Relaxed structures from a DFT study of these cases:
- an As dangling bond (backed by one As, one Ga and one In) with added Br near the interface of Al2O3 on As-terminated In0.5Ga0.5As(001)
- an As dangling bond (backed by one As, one Ga and one In) near the interface of Al2O3 on As-terminated In0.5Ga0.5As(001)

They can include metastable forms and reference structures, such as a clean host or a free molecule. Learned potentials proposed many of the starting structures, and made any amorphous part.

A periodic cell (Al58As56BrGa24H3In24O81), relaxed in r2SCAN:
247
Lattice="11.849 0 0 0 11.7451 0 -0.5169 -0.4714 31.2563" pbc="T T T"
As 0.922 0.752 0.23
As 4.144 4.71 0.215
As 7.954 2.087 0.253
As 8.119 7.75 0.259
As 10.65 4.844 0.385
H 5.25 5.736 0.411
As 0.671 6.51 0.468
As 9.605 9.709 0.636
As 3.473 9.378 0.665
In 11.801 2.775 1.559
In 5.801 8.728 1.554
Ga 2.648 11.495 1.609
Ga 8.529 0.014 1.741
In 5.725 2.951 1.688
Ga 9.01 5.948 1.848
Ga 2.618 5.728 1.888
In 11.703 8.616 1.865
As 4.106 1.321 3.009
As 10.086 1.401 3.1
As 7.392 4.432 3.102
As 4.185 7.199 3.167
As 7.256 10.187 3.201
As 1.417 4.131 3.287
As 1.39 10.148 3.292
As 10.141 7.299 3.497
In 5.657 -0.068 4.627
Ga 8.691 2.846 4.559
Ga 2.81 8.655 4.65
Ga 2.848 2.741 4.663
In 5.716 5.731 4.676
Ga 8.655 8.764 4.748
In 11.586 11.635 4.654
In 11.718 5.658 4.76
As 1.421 1.309 6.107
As 7.323 1.378 6.055
As 4.169 4.219 6.145
As 10.02 4.243 6.137
As 1.456 7.204 6.136
As 7.285 7.244 6.14
As 4.124 10.165 6.12
As 10.038 10.195 6.181
Ga 8.668 -0.071 7.569
In 5.767 2.786 7.619
In 11.673 2.792 7.572
Ga 2.793 5.724 7.565
Ga 8.669 5.766 7.572
In 5.715 8.718 7.62
In 11.668 8.671 7.584
Ga 2.76 11.6 7.596
As 10.054 1.346 9.034
As 1.403 4.299 9.024
As 4.123 7.193 9.035
As 10.041 7.218 9.045
As 7.332 10.202 9.049
As 4.142 1.318 9.062
As 7.325 4.307 9.066
As 1.405 10.14 9.066
In 11.648 -0.121 10.506
Ga 2.776 2.837 10.464
Ga 8.716 2.832 10.481
In 11.614 5.72 10.508
In 5.691 5.75 10.537
Ga 2.761 8.635 10.504
Ga 8.689 8.722 10.504
In 5.758 -0.111 10.564
As 1.374 1.431 11.909
As 7.305 7.238 11.948
As 4.177 10.072 11.935
As 7.36 1.429 11.985
As 4.117 4.247 12.008
As 10.066 4.218 12.004
As 1.354 7.182 11.966
As 10.064 10.18 11.993
Ga 2.801 -0.086 13.192
Ga 8.636 5.71 13.348
Ga 8.757 -0.003 13.433
Ga 2.66 5.67 13.426
In 5.787 2.866 13.525
In -0.206 8.672 13.454
In 5.757 8.659 13.523
In -0.175 2.801 13.553
As 4.127 1.27 14.741
As 1.414 10.348 14.676
As 4.027 7.11 14.838
As 9.938 7.139 14.814
As 7.398 10.293 14.827
As 7.301 4.442 15.033
As 10.108 1.365 15.101
As 1.386 4.238 15.1
Ga 2.898 8.946 16.029
Ga 8.723 8.777 16.247
In 5.621 -0.184 16.311
Ga 2.778 2.514 16.392
Ga 8.666 2.929 16.441
In 11.444 5.694 16.417
In -0.081 -0.19 16.551
In 5.485 5.737 16.562
As 0.675 8.021 17.058
As 6.555 7.99 17.491
H 8.42 0.321 17.718
As 4.536 3.526 17.736
As 2.118 0.567 17.774
As 7.309 1.355 17.757
As 10.64 9.458 17.766
As 4.624 9.621 17.755
As 9.965 4.483 18.252
Br 1.745 7.865 19.183
Al 2.992 3.952 19.446
O 9.618 -0.283 19.736
O 1.376 4.611 19.762
O 6.864 5.915 19.821
Al -0.18 3.712 19.868
Al 6.904 7.85 19.903
O -0.009 1.925 19.968
Al 8.621 5.717 19.975
Al 1.572 1.028 20.088
Al 7.458 1.739 20.195
O 6.922 9.623 20.189
O 4.535 0.335 20.33
O 8.775 7.493 20.399
Al 10.395 1.021 20.501
O 9.131 2.313 20.518
O 3.804 5.172 20.543
Al 8.338 10.653 20.524
O 2.749 2.474 20.644
O 6.087 2.787 20.706
Al 5.648 10.83 20.697
Al 4.494 1.948 20.777
Al 5.453 5.757 20.876
O 7.149 0.165 20.978
Al 2.087 5.881 21.005
O 5.455 7.524 21.109
O 1.167 -0.142 21.307
O 11.13 3.849 21.592
O 8.729 4.951 21.597
O 0.354 6.4 21.661
O 2.683 7.445 21.666
Al 9.861 8.229 21.676
O -0.305 8.886 21.929
O 9.13 9.855 21.889
Al 9.333 3.313 22.012
Al 4.186 8.296 22.113
O 4.747 10.03 22.066
O 10.503 0.723 22.278
O 6.232 5.133 22.4
Al 0.671 10.39 22.411
O 4.41 2.65 22.505
Al 6.174 3.333 22.462
O 1.97 4.746 22.466
Al 1.073 7.822 22.514
O 7.787 2.548 22.64
Al 0.183 4.967 22.637
Al 2.707 3.2 22.734
Al 7.921 5.893 22.925
O 9.284 7.149 22.993
O 1.916 9.388 23.133
Al 9.748 10.835 23.23
O 1.243 2.407 23.318
Al 11.411 1.823 23.351
Al 4.798 10.976 23.624
O 10.089 2.973 23.675
O 5.895 0.745 23.759
O 4.15 7.735 23.821
O 11.421 10.764 23.849
O 8.482 0.015 24.015
Al 7.483 1.473 24.014
O 3.539 0.518 24.139
O 1.234 7.258 24.201
O 6.114 3.157 24.313
O -0.4 5.132 24.33
O 7.11 7.054 24.256
Al 4.639 1.948 24.44
O 8.319 4.841 24.382
O 6.147 10.008 24.404
O 9.07 9.432 24.54
O 3.228 3.315 24.619
Al 8.829 7.708 24.632
Al 2.597 8.548 24.632
Al 9.959 4.271 24.897
Al 5.437 7.187 24.861
O 3.778 9.977 24.898
Al 7.732 10.448 24.982
O -0.036 1.429 25.054
Al 6.698 4.612 25.124
Al 1.533 2.417 25.212
O 5.151 5.477 25.312
Al -0.117 -0.269 25.431
Al 0.849 5.964 25.394
Al 3.024 -0.286 25.699
O 7.908 1.66 25.81
Al 3.635 4.613 25.829
O 2.536 5.917 25.993
O 9.599 6.957 25.964
Al 5.333 9.863 26.028
O 1.365 10.753 25.976
O 1.012 3.766 26.219
O 2.459 1.328 26.289
O 4.947 1.978 26.269
O 5.37 8.108 26.377
O 2.262 8.452 26.387
O 10.319 0.026 26.5
O 9.875 3.446 26.452
Al 9.537 1.659 26.61
O 7.126 10.29 26.621
Al 6.568 2.313 26.775
O 6.848 4.073 26.768
O 4.426 11.133 26.911
O 0.326 6.658 26.97
Al 10.62 7.533 27.242
O 11.162 9.234 27.281
Al 1.151 9.561 27.385
O 3.524 3.849 27.471
Al 2.183 6.987 27.516
Al 3.514 2.032 27.55
Al 1.136 3.674 27.979
Al 10.625 10.805 28.007
Al 5.235 7.627 28.104
Al 9.713 3.706 28.308
O 3.864 6.536 28.302
Al 7.689 10.029 28.286
O 9.392 1.932 28.382
O 6.906 2.005 28.439
Al 6.779 4.834 28.36
O 6.609 6.567 28.447
O 8.382 8.47 28.389
O 0.461 11.121 28.4
O 1.848 2.132 28.613
O -0.473 4.12 28.662
O 1.722 5.285 28.724
O 1.77 8.437 28.71
O 9.056 11.115 28.744
Al 4.754 11.219 28.678
O 8.486 4.907 28.766
O 10.34 6.77 28.839
O 4.709 9.168 28.822
O 4.456 1.34 28.925
Al 3.642 4.889 28.999
O 6.548 11.174 29.049
Al 8.449 6.861 29.101
Al 8.017 0.81 29.229
O 5.444 4.09 29.228
O 2.968 11.04 29.195
Al -0.06 5.759 29.306
Al 1.547 0.464 29.361
Al 3.059 9.28 29.617
Al 5.682 2.35 29.716
H 9.508 9.435 30.462

A periodic cell (Al58As56BrGa24H3In24O81, charge -1, net moment 1 μB), relaxed in r2SCAN:
247
Lattice="11.849 0 0 0 11.7451 0 -0.5169 -0.4714 31.2563" pbc="T T T"
As 4.051 4.754 0.163
As 0.954 0.69 0.257
As 8.16 7.68 0.279
As 8.406 1.855 0.388
As 10.644 4.757 0.402
H 5.252 5.654 0.399
As 0.644 6.449 0.488
As 3.531 9.367 0.649
As 9.687 9.602 0.649
In 5.926 2.753 1.319
In 5.858 8.698 1.544
In 11.793 2.692 1.586
Ga 2.729 11.487 1.621
Ga 8.728 11.636 1.8
Ga 2.628 5.732 1.874
Ga 9.022 5.853 1.875
In 11.759 8.555 1.889
As 4.238 1.333 2.919
As 7.386 4.282 3.004
As 10.204 1.306 3.232
As 4.232 7.17 3.159
As 7.332 10.13 3.213
As 1.46 4.091 3.264
As 1.461 10.102 3.291
As 10.174 7.23 3.5
Ga 8.728 2.791 4.541
Ga 2.942 2.71 4.593
In 5.778 5.64 4.594
In 5.707 11.652 4.574
Ga 2.874 8.619 4.65
In 11.709 11.559 4.739
In 11.766 5.599 4.753
Ga 8.697 8.697 4.753
As 1.536 1.29 6.111
As 7.362 1.329 6.05
As 4.222 4.187 6.121
As 10.052 4.199 6.132
As 1.5 7.163 6.126
As 7.317 7.163 6.114
As 4.189 10.144 6.107
As 10.084 10.127 6.196
In -0.125 2.746 7.537
Ga 2.838 5.684 7.544
In 5.807 2.747 7.596
Ga 8.711 5.723 7.563
In 11.715 8.615 7.588
In 5.764 8.664 7.583
Ga 2.838 11.572 7.598
Ga 8.711 11.628 7.557
As 10.098 1.31 9.019
As 1.441 4.261 9.008
As 4.161 7.162 9.022
As 7.368 10.154 9.035
As 4.196 1.294 9.076
As 7.361 4.268 9.059
As 10.075 7.176 9.051
As 1.453 10.109 9.054
In -0.162 -0.157 10.488
Ga 2.81 2.808 10.456
Ga 8.754 2.796 10.465
In 5.724 5.716 10.519
In 11.653 5.675 10.495
Ga 2.799 8.603 10.49
Ga 8.724 8.689 10.495
In 5.805 -0.152 10.553
As 1.399 1.405 11.902
As 7.33 7.209 11.94
As 4.207 10.048 11.929
As 7.395 1.399 11.979
As 4.143 4.226 12.004
As 10.093 4.187 11.999
As 1.383 7.152 11.954
As 10.094 10.156 11.986
Ga 2.827 -0.108 13.182
Ga 8.659 5.684 13.337
Ga 8.787 -0.026 13.426
Ga 2.683 5.646 13.419
In -0.179 8.643 13.437
In -0.153 2.772 13.547
In 5.813 2.839 13.509
In 5.782 8.633 13.511
As 4.144 1.254 14.735
As 1.43 10.329 14.662
As 4.043 7.094 14.83
As 9.956 7.119 14.804
As 7.42 10.273 14.818
As 7.315 4.425 15.024
As 10.12 1.351 15.105
As 1.399 4.217 15.096
Ga 2.912 8.931 16.013
Ga 8.739 8.758 16.238
In 5.64 -0.202 16.297
Ga 2.789 2.494 16.388
Ga 8.671 2.92 16.44
In 11.451 5.671 16.412
In -0.071 -0.211 16.536
In 5.498 5.724 16.552
As 0.681 8.003 17.041
As 6.565 7.981 17.486
H 8.419 0.323 17.734
As 4.532 3.529 17.736
As 4.631 9.611 17.741
As 2.116 0.55 17.769
As 7.304 1.353 17.756
As 10.651 9.44 17.757
As 9.948 4.496 18.258
Br 1.761 7.86 19.163
Al 2.976 3.959 19.436
O 9.611 -0.276 19.738
O 1.359 4.621 19.756
O 6.85 5.924 19.826
Al -0.198 3.725 19.867
Al 6.89 7.861 19.903
O -0.032 1.94 19.953
Al 8.607 5.731 19.989
Al 1.55 1.041 20.073
Al 7.433 1.749 20.195
O 6.909 9.636 20.186
O 4.528 0.344 20.335
O 8.757 7.509 20.403
Al 10.375 1.038 20.501
O 9.103 2.326 20.523
O 3.786 5.184 20.533
Al 8.325 10.667 20.523
O 2.732 2.474 20.593
O 6.065 2.792 20.711
Al 5.639 10.842 20.706
Al 4.465 1.96 20.777
Al 5.434 5.769 20.873
O 7.138 0.176 20.981
Al 2.071 5.896 20.992
O 5.436 7.538 21.102
O 1.129 -0.12 21.299
O 11.11 3.858 21.591
O 8.707 4.968 21.615
O 0.335 6.417 21.637
O 2.668 7.462 21.652
Al 9.835 8.249 21.685
O -0.33 8.903 21.908
O 9.105 9.878 21.898
Al 9.302 3.324 22.02
Al 4.169 8.311 22.11
O 4.732 10.043 22.069
O 10.476 0.752 22.28
O 6.203 5.145 22.397
Al 0.632 10.413 22.405
O 4.373 2.68 22.495
Al 6.144 3.346 22.464
O 1.95 4.776 22.463
Al 1.055 7.847 22.483
Al 0.156 4.991 22.624
O 7.761 2.566 22.658
Al 2.695 3.247 22.786
Al 7.885 5.909 22.943
O 9.258 7.171 23
O 1.892 9.415 23.11
Al 9.702 10.866 23.245
Al 11.388 1.855 23.344
O 1.219 2.448 23.318
Al 4.768 10.999 23.627
O 10.063 2.999 23.679
O 5.859 0.769 23.765
O 4.123 7.745 23.814
O 11.381 10.771 23.845
O 8.453 0.066 24.043
O 3.51 0.544 24.143
Al 7.431 1.517 24.058
O 7.075 7.093 24.229
O 1.207 7.289 24.165
O 6.085 3.163 24.312
O 11.409 5.166 24.311
O 8.277 4.859 24.406
O 6.12 10.045 24.408
Al 4.615 1.964 24.476
O 9.027 9.472 24.538
O 3.211 3.342 24.63
Al 8.783 7.746 24.63
Al 2.565 8.57 24.619
Al 9.93 4.294 24.904
Al 5.41 7.191 24.855
O 3.745 9.995 24.886
O -0.055 1.435 25.032
Al 7.698 10.49 25.003
Al 1.489 2.432 25.216
Al 6.672 4.585 25.168
O 5.137 5.482 25.331
Al -0.156 -0.254 25.426
Al 0.813 6.01 25.359
Al 2.99 -0.269 25.697
Al 3.599 4.643 25.846
O 7.821 1.653 25.88
O 2.494 5.943 25.958
O 9.534 6.996 25.97
Al 5.301 9.878 26.028
O 1.33 10.777 25.967
O 0.956 3.783 26.202
O 2.425 1.35 26.28
O 4.916 2.024 26.304
O 9.828 3.455 26.449
O 5.341 8.122 26.358
O 2.222 8.48 26.371
O 10.281 0.055 26.491
Al 9.474 1.672 26.629
O 7.085 10.297 26.632
O 6.823 4.058 26.81
Al 6.517 2.303 26.917
O 0.279 6.711 26.903
O 4.397 11.159 26.892
Al 10.583 7.557 27.233
O 11.121 9.262 27.267
Al 1.112 9.589 27.38
O 3.422 3.885 27.48
Al 2.12 7.012 27.5
Al 3.44 2.069 27.558
Al 1.097 3.716 27.962
Al 10.582 10.827 28.001
Al 5.199 7.648 28.085
Al 9.669 3.723 28.322
O 3.811 6.578 28.257
Al 7.645 10.054 28.304
O 9.327 1.957 28.382
Al 6.735 4.861 28.384
O 6.573 6.595 28.44
O 8.34 8.495 28.415
O 0.417 11.15 28.387
O 6.838 2.073 28.617
O 1.781 2.155 28.603
O 11.335 4.14 28.655
O 1.645 5.36 28.684
O 1.727 8.466 28.699
O 9.017 11.132 28.727
Al 4.711 11.252 28.666
O 8.448 4.934 28.777
O 10.317 6.789 28.83
O 4.679 9.195 28.787
O 4.388 1.364 28.898
Al 3.577 4.961 29.011
O 6.501 11.212 29.05
Al 8.419 6.881 29.11
O 5.348 4.165 29.191
O 2.926 11.05 29.17
Al 7.993 0.822 29.304
Al -0.112 5.764 29.345
Al 1.507 0.48 29.364
Al 3.034 9.292 29.601
Al 5.493 2.443 29.799
H 9.555 9.387 30.474

A periodic cell (Al58As56BrGa24H3In24O81), relaxed in HSE06:
247
Lattice="11.849 0 0 0 11.7451 0 -0.5169 -0.4714 31.2563" pbc="T T T"
As 0.917 0.744 0.226
As 7.957 2.088 0.246
As 4.159 4.716 0.206
As 8.117 7.751 0.268
As 10.652 4.836 0.376
H 5.26 5.746 0.402
As 0.659 6.502 0.463
As 9.597 9.698 0.641
As 3.459 9.356 0.662
In 5.794 8.73 1.547
In 11.802 2.77 1.551
Ga 2.651 11.49 1.598
Ga 8.525 0.011 1.736
In 5.718 2.946 1.674
Ga 9.008 5.936 1.842
Ga 2.618 5.729 1.873
In 11.699 8.61 1.857
As 4.11 1.316 3.001
As 10.089 1.396 3.09
As 7.384 4.419 3.091
As 4.189 7.197 3.155
As 7.249 10.184 3.192
As 1.412 4.131 3.273
As 1.386 10.142 3.278
As 10.144 7.291 3.488
Ga 8.69 2.839 4.553
Ga 2.808 8.65 4.641
In 11.587 11.627 4.643
In 5.655 11.672 4.622
Ga 2.844 2.738 4.653
In 5.715 5.726 4.663
Ga 8.653 8.758 4.739
In 11.718 5.654 4.753
As 7.318 1.373 6.05
As 1.414 1.304 6.098
As 4.171 4.217 6.134
As 10.024 4.239 6.131
As 1.45 7.2 6.13
As 7.279 7.237 6.131
As 4.126 10.16 6.113
As 10.041 10.19 6.172
Ga 8.667 -0.076 7.565
In 5.764 2.784 7.611
In 11.671 2.787 7.566
Ga 2.792 5.72 7.561
Ga 8.669 5.762 7.567
In 5.714 8.713 7.612
In 11.667 8.668 7.578
Ga 2.758 11.597 7.591
As 10.057 1.341 9.031
As 1.397 4.294 9.019
As 4.127 7.191 9.031
As 10.045 7.216 9.041
As 7.327 10.196 9.044
As 4.145 1.316 9.057
As 7.319 4.303 9.061
As 1.399 10.137 9.062
In 11.647 -0.125 10.505
Ga 2.775 2.834 10.463
Ga 8.713 2.828 10.479
In 5.69 5.746 10.533
In 11.616 5.718 10.503
Ga 2.76 8.633 10.501
Ga 8.689 8.719 10.503
In 5.757 -0.115 10.557
As 1.367 1.427 11.909
As 7.299 7.235 11.946
As 4.181 10.071 11.933
As 7.354 1.423 11.984
As 4.121 4.245 12.008
As 10.069 4.217 12
As 1.35 7.18 11.965
As 10.067 10.176 11.995
Ga 2.803 -0.087 13.194
Ga 8.635 5.709 13.347
Ga 8.755 -0.007 13.436
Ga 2.661 5.669 13.426
In -0.178 2.8 13.55
In 5.786 2.86 13.524
In -0.205 8.668 13.455
In 5.757 8.658 13.52
As 4.128 1.271 14.747
As 1.415 10.339 14.678
As 4.034 7.111 14.84
As 9.941 7.139 14.816
As 7.386 10.29 14.831
As 7.297 4.438 15.032
As 10.111 1.364 15.101
As 1.376 4.239 15.097
Ga 2.9 8.943 16.034
Ga 8.723 8.777 16.244
In 5.615 -0.184 16.316
Ga 2.771 2.522 16.392
Ga 8.668 2.931 16.445
In 11.442 5.695 16.417
In -0.075 -0.191 16.538
In 5.486 5.735 16.558
As 0.665 8.023 17.056
As 6.545 7.991 17.489
H 8.423 0.322 17.716
As 4.544 3.522 17.734
As 2.124 0.559 17.765
As 7.308 1.352 17.755
As 10.643 9.467 17.754
As 4.629 9.616 17.757
As 9.971 4.48 18.253
Br 1.723 7.859 19.172
Al 2.999 3.941 19.452
O 9.611 -0.281 19.737
O 1.384 4.6 19.769
O 6.867 5.915 19.826
Al -0.174 3.704 19.874
Al 6.901 7.846 19.904
O -0.012 1.919 19.965
Al 8.623 5.717 19.979
Al 1.566 1.017 20.083
Al 7.458 1.729 20.195
O 6.923 9.618 20.193
O 4.536 0.323 20.336
O 8.776 7.491 20.398
Al 10.393 1.017 20.505
O 9.129 2.309 20.521
O 3.811 5.165 20.545
Al 8.335 10.652 20.523
O 2.755 2.461 20.643
O 6.086 2.771 20.712
Al 5.649 10.822 20.699
Al 4.495 1.935 20.781
Al 5.457 5.752 20.879
O 7.146 0.157 20.975
Al 2.095 5.867 21.012
O 5.456 7.516 21.115
O 1.142 -0.152 21.297
O 11.137 3.839 21.596
O 8.735 4.945 21.597
O 0.368 6.382 21.665
O 2.685 7.442 21.652
Al 9.845 8.228 21.681
O -0.316 8.867 21.923
O 9.131 9.858 21.886
Al 9.335 3.306 22.014
Al 4.183 8.293 22.111
O 4.749 10.024 22.069
O 10.499 0.721 22.281
O 6.238 5.12 22.399
Al 0.651 10.379 22.4
O 4.412 2.641 22.507
Al 6.176 3.319 22.463
O 1.984 4.739 22.471
Al 1.075 7.816 22.495
O 7.79 2.541 22.645
Al 0.198 4.95 22.642
Al 2.715 3.193 22.741
Al 7.921 5.874 22.926
O 9.253 7.151 22.992
O 1.908 9.386 23.113
Al 9.735 10.831 23.235
Al 11.418 1.821 23.339
O 1.245 2.413 23.312
Al 4.794 10.972 23.627
O 10.098 2.97 23.672
O 5.895 0.741 23.767
O 4.14 7.735 23.817
O 11.406 10.745 23.845
O 8.473 0.009 24.024
Al 7.479 1.472 24.02
O 3.544 0.511 24.143
O 1.229 7.27 24.186
O 6.117 3.153 24.315
O -0.393 5.129 24.334
O 7.094 7.014 24.28
Al 4.64 1.941 24.446
O 8.326 4.831 24.382
O 6.133 10.003 24.407
O 9.042 9.422 24.53
O 3.227 3.301 24.617
Al 8.808 7.698 24.634
Al 2.585 8.553 24.619
Al 9.965 4.259 24.895
Al 5.414 7.172 24.863
O 3.769 9.971 24.895
O -0.017 1.406 25.027
Al 7.717 10.442 24.98
Al 6.69 4.626 25.11
Al 1.538 2.398 25.209
O 5.124 5.464 25.304
Al -0.118 -0.279 25.421
Al 0.834 6.004 25.383
Al 3.024 -0.294 25.698
O 7.904 1.66 25.811
Al 3.609 4.602 25.828
O 2.509 5.904 25.987
O 9.598 6.973 25.962
Al 5.324 9.85 26.028
O 1.362 10.744 25.97
O 1.015 3.724 26.228
O 2.463 1.313 26.29
O 4.945 1.98 26.269
O 5.356 8.096 26.375
O 2.246 8.442 26.372
O 10.332 0.04 26.501
O 9.874 3.438 26.451
Al 9.527 1.659 26.616
O 7.118 10.269 26.617
Al 6.564 2.329 26.762
O 6.841 4.088 26.756
O 4.423 11.121 26.906
O 0.314 6.668 26.967
Al 10.606 7.541 27.248
O 11.156 9.239 27.283
Al 1.145 9.553 27.377
Al 3.51 2.027 27.549
O 3.514 3.844 27.47
Al 2.173 6.984 27.509
Al 1.137 3.661 27.977
Al 10.631 10.813 28.003
Al 5.225 7.62 28.102
Al 9.709 3.705 28.31
O 3.853 6.529 28.293
Al 7.691 10.023 28.278
O 9.385 1.933 28.383
O 6.905 2.008 28.424
Al 6.774 4.836 28.353
O 8.386 8.467 28.394
O 0.468 11.114 28.398
O 6.602 6.568 28.453
O 1.855 2.123 28.617
O -0.475 4.111 28.657
O 1.714 5.277 28.72
O 1.778 8.439 28.696
O 9.055 11.115 28.728
Al 4.756 11.216 28.669
O 8.479 4.907 28.76
O 10.334 6.763 28.836
O 4.71 9.162 28.819
O 4.459 1.335 28.917
Al 3.634 4.883 28.99
O 6.551 11.171 29.037
Al 8.444 6.86 29.105
Al 8.007 0.806 29.216
O 5.442 4.087 29.217
O 2.979 11.038 29.201
Al -0.068 5.748 29.299
Al 1.554 0.457 29.36
Al 3.062 9.278 29.611
Al 5.684 2.349 29.7
H 9.486 9.436 30.466

A periodic cell (Al58As56BrGa24H3In24O81, charge -1, net moment 1 μB), relaxed in HSE06:
247
Lattice="11.849 0 0 0 11.7451 0 -0.5169 -0.4714 31.2563" pbc="T T T"
As 4.061 4.746 0.152
As 0.955 0.683 0.258
As 8.164 7.682 0.293
As 8.438 1.857 0.395
As 10.648 4.747 0.394
H 5.261 5.649 0.389
As 0.632 6.44 0.485
As 3.524 9.344 0.649
As 9.688 9.588 0.659
In 5.951 2.737 1.311
In 5.857 8.698 1.541
In 11.796 2.686 1.581
Ga 2.741 11.482 1.615
Ga 8.734 11.626 1.804
Ga 2.631 5.73 1.856
Ga 9.027 5.842 1.874
In 11.764 8.547 1.885
As 4.255 1.327 2.912
As 7.388 4.274 3.002
As 4.239 7.164 3.148
As 10.213 1.3 3.23
As 7.33 10.122 3.21
As 1.459 4.091 3.251
As 1.464 10.095 3.281
As 10.184 7.223 3.495
Ga 8.734 2.785 4.54
Ga 2.945 2.705 4.581
In 5.781 5.636 4.587
Ga 2.877 8.611 4.643
In 5.712 11.646 4.573
In -0.078 5.594 4.748
Ga 8.7 8.689 4.749
In 11.716 11.551 4.734
As 7.362 1.324 6.049
As 1.536 1.286 6.105
As 4.228 4.183 6.112
As 10.062 4.195 6.13
As 1.498 7.158 6.124
As 7.316 7.156 6.111
As 4.194 10.137 6.103
As 10.092 10.122 6.192
In -0.12 2.74 7.534
Ga 2.842 5.678 7.541
In 5.809 2.745 7.591
Ga 8.715 5.718 7.561
In 11.718 8.611 7.585
In 5.766 8.659 7.579
Ga 2.84 11.568 7.595
Ga 8.715 11.623 7.555
As 10.106 1.307 9.019
As 1.44 4.256 9.007
As 4.168 7.159 9.02
As 10.083 7.173 9.05
As 7.367 10.148 9.033
As 4.203 1.292 9.073
As 7.358 4.264 9.057
As 1.45 10.106 9.053
In 5.808 -0.155 10.549
Ga 2.812 2.805 10.458
Ga 8.755 2.792 10.465
In 5.727 5.713 10.518
In 11.657 5.673 10.494
Ga 2.801 8.601 10.489
Ga 8.728 8.685 10.496
In -0.16 11.585 10.49
As 1.396 1.402 11.905
As 7.327 7.207 11.941
As 4.213 10.048 11.928
As 7.391 1.394 11.98
As 4.15 4.224 12.005
As 10.099 4.187 11.998
As 1.382 7.15 11.956
As 10.099 10.153 11.99
Ga 2.831 -0.11 13.185
Ga 8.661 5.682 13.338
Ga 8.787 -0.029 13.431
Ga 2.686 5.645 13.422
In -0.177 8.64 13.44
In -0.154 2.772 13.546
In 5.814 2.834 13.51
In 5.784 8.633 13.51
As 4.146 1.257 14.743
As 1.431 10.321 14.665
As 4.053 7.096 14.832
As 9.96 7.121 14.808
As 7.408 10.272 14.824
As 7.312 4.422 15.025
As 10.125 1.352 15.106
As 1.391 4.22 15.097
Ga 2.916 8.929 16.018
Ga 8.739 8.76 16.236
In 5.635 -0.2 16.304
Ga 2.784 2.502 16.391
Ga 8.674 2.922 16.447
In 11.45 5.677 16.416
In -0.063 -0.209 16.526
In 5.499 5.724 16.551
As 0.674 8.008 17.043
As 6.556 7.983 17.486
H 8.423 0.324 17.736
As 4.54 3.529 17.734
As 10.654 9.451 17.746
As 4.636 9.607 17.742
As 2.122 0.542 17.762
As 7.305 1.35 17.758
As 9.954 4.496 18.261
Br 1.739 7.864 19.156
Al 2.983 3.954 19.442
O 9.606 -0.266 19.742
O 1.367 4.618 19.762
O 6.854 5.932 19.833
Al -0.19 3.724 19.875
Al 6.889 7.864 19.905
O -0.034 1.939 19.951
Al 8.609 5.738 19.997
Al 1.544 1.034 20.067
Al 7.434 1.745 20.199
O 6.911 9.638 20.191
O 4.532 0.338 20.342
O 8.76 7.514 20.406
Al 10.374 1.042 20.508
O 9.101 2.33 20.528
O 3.792 5.185 20.533
Al 8.325 10.672 20.524
O 2.738 2.463 20.582
O 6.063 2.782 20.717
Al 5.642 10.841 20.713
Al 4.465 1.951 20.782
Al 5.437 5.772 20.876
O 7.137 0.174 20.983
Al 2.079 5.891 20.997
O 5.437 7.539 21.108
O 1.107 -0.125 21.291
O 11.117 3.854 21.597
O 8.713 4.97 21.619
O 0.349 6.407 21.641
O 2.67 7.467 21.641
Al 9.822 8.256 21.693
O -0.338 8.892 21.91
O 9.108 9.888 21.898
Al 9.303 3.324 22.024
Al 4.168 8.314 22.111
O 4.735 10.044 22.076
O 10.474 0.761 22.286
O 6.207 5.139 22.396
Al 0.616 10.408 22.399
O 4.372 2.678 22.496
Al 6.144 3.34 22.465
O 1.963 4.776 22.468
Al 1.058 7.847 22.472
Al 0.17 4.983 22.63
O 7.761 2.566 22.665
Al 2.703 3.251 22.8
Al 7.884 5.902 22.948
O 9.234 7.178 23.002
O 1.883 9.417 23.099
Al 11.393 1.864 23.337
O 1.222 2.462 23.319
Al 9.691 10.869 23.254
Al 4.765 11.001 23.634
O 10.068 3.005 23.679
O 5.859 0.772 23.775
O 4.117 7.751 23.813
O 11.369 10.767 23.844
O 8.446 0.07 24.055
Al 7.426 1.523 24.066
O 3.515 0.545 24.15
O 7.064 7.074 24.244
O 1.207 7.298 24.156
O 6.086 3.164 24.314
O 11.415 5.169 24.316
O 8.28 4.859 24.41
O 6.108 10.049 24.416
Al 4.617 1.963 24.486
O 9.003 9.474 24.53
O 3.214 3.34 24.633
Al 8.766 7.748 24.631
Al 2.555 8.578 24.611
Al 9.935 4.291 24.904
Al 5.395 7.187 24.858
O 3.736 9.997 24.886
O -0.042 1.427 25.013
Al 7.684 10.495 25.005
Al 1.492 2.427 25.216
Al 6.665 4.595 25.162
O 5.121 5.479 25.328
Al -0.156 -0.252 25.422
Al 0.804 6.04 25.354
Al 2.99 -0.268 25.699
Al 3.583 4.643 25.85
O 7.816 1.66 25.887
O 2.479 5.943 25.958
O 9.532 7.022 25.969
Al 5.293 9.874 26.032
O 1.327 10.78 25.966
O 0.961 3.764 26.208
O 2.429 1.348 26.28
O 4.915 2.034 26.308
O 5.331 8.119 26.358
O 2.206 8.48 26.36
O 10.293 0.078 26.496
O 9.827 3.457 26.45
Al 9.465 1.681 26.638
O 7.078 10.29 26.633
O 6.819 4.073 26.805
Al 6.514 2.32 26.919
O 0.271 6.725 26.903
O 4.394 11.157 26.891
Al 10.575 7.571 27.237
O 11.116 9.274 27.271
Al 1.107 9.592 27.376
O 3.412 3.889 27.482
Al 2.114 7.019 27.496
Al 3.435 2.073 27.559
Al 1.102 3.716 27.961
Al 10.587 10.842 28.001
Al 5.192 7.649 28.086
Al 9.666 3.731 28.328
O 3.803 6.582 28.254
Al 7.646 10.06 28.302
O 9.318 1.968 28.385
Al 6.732 4.871 28.382
O 6.568 6.604 28.448
O 8.338 8.504 28.429
O 0.423 11.151 28.389
O 6.834 2.083 28.618
O 1.783 2.154 28.605
O 11.335 4.141 28.649
O 1.638 5.364 28.681
O 1.734 8.476 28.688
O 9.016 11.142 28.716
Al 4.713 11.258 28.661
O 8.444 4.943 28.774
O 10.313 6.793 28.827
O 4.682 9.198 28.787
O 4.388 1.367 28.893
Al 3.571 4.966 29.008
O 6.502 11.218 29.046
Al 8.415 6.889 29.117
O 5.345 4.173 29.182
O 2.937 11.055 29.18
Al 7.985 0.828 29.303
Al -0.116 5.765 29.337
Al 1.513 0.48 29.367
Al 3.038 9.296 29.599
Al 5.484 2.454 29.792
H 9.539 9.383 30.483
